{"formula": "Ti2PtNi2", "sg": "P4/mbm", "case": "(100) surface, 10.1 Å film", "xc": "HSE06 hybrid DFT", "density of states within about 0.2 eV of the Fermi energy [states/eV per atom]": 0.376}
{"formula": "Ag₄Ti", "sg": "I4/m, No. 87", "xc": "GGA-PBEsol", "remark": "doubtful: the average over energy may be far from the value at the Fermi level itself, and can even change the other way", "density of states within about 0.2 eV of the Fermi energy [states/eV per atom]": 0.694}
{"formula": "(001)-oriented AlMnSi surface", "sg": "P4/nmm, No. 129", "case": "5.7 Å thick layer", "xc": "r2SCAN meta-GGA", "density of states within about 0.2 eV of the Fermi energy [states/eV per atom]": 0.495, "spin polarisation in the vicinity of the Fermi level [%]": 3.38, "largest single-site spin moment (m_max) [Bohr magnetons]": 3.366}
{"formula": "(101̄0)-oriented AuNiPd₂ surface", "sg": "R3̄m, No. 166", "case": "7.9 Å thick layer", "xc": "HSE06 hybrid DFT", "remark": "doubtful: the cells may be in different spin or electronic states, so their differences needn't come from the stated change", "density of states within about 0.2 eV of the Fermi energy [states/eV per atom]": 0.319, "spin polarisation in the vicinity of the Fermi level [%]": -29.86, "largest single-site spin moment (m_max) [Bohr magnetons]": 1.456}